| Formula | Space group | Functional | Remark | Formation energy [eV/atom] | lab value |
|---|---|---|---|---|---|
| HgMg2Se2Te | Cmc21, #36 | WC | doubtful: it includes the strain energy of another functional's geometry | -0.83 | - |
| TaSn2Al3Ca3O14 | P321, #150 | DFT (LDA) | doubtful: it includes the strain energy of another functional's geometry | -2.91 | - |
| VPtSe3Te | Pm | vdW-DF2 | doubtful: it includes the strain energy of another functional's geometry | -0.29 | - |
| BaAsTe2F | C2/m, #12 | r2SCAN-L | doubtful: it includes the strain energy of another functional's geometry | -1.57 | - |
| PdNi4La2Si3 | P-4m2, #115 | DFT-r2SCAN | - | -0.68 | - |
| PdAg3Au3In5 | P3m1 | N12 | - | -0.03 | - |
| Au2CdGeSe2Te2 | Fmm2 | OFR2 | doubtful: it includes the strain energy of another functional's geometry | -0.13 | - |
| Cu4RhNb | F-43m, #216 | RPA@r2SCAN | - | -0.12 | - |
| Si3N | Cmmm, #65 | DFT-HSE06 | doubtful: it includes the strain energy of another functional's geometry | 0.56 | - |
| CsPbSb | P63mc | DFT-r2SCAN | - | -0.46 | - |
| Sr3As2 | R-3c, #167 | optB86b-vdW | doubtful: it includes the strain energy of another functional's geometry | -1.11 | Sr3As2 (phase not stated): formation enthalpy -147.3 kcal/mol (298 K) |
| Rh5Os4 | I4/mmm, #139 | DFT-HSE06 | - | 0.02 | - |
| ordered Ti3Te0.5S0.5 | Pm, #6 | DFT-r2SCAN | - | -0.62 | - |
| Fe5Pt2PdNi2 | P4/mmm | DFT-PBEsol | - | -0.08 | - |
| CdMg7S6Se2 | P3m1 | DFT (LDA) | doubtful: it includes the strain energy of another functional's geometry | -1.33 | - |
| Pd9CoFe2 | P4/mmm, #123 | PET-OMat-S (machine-learned potential) | - | -0.06 | - |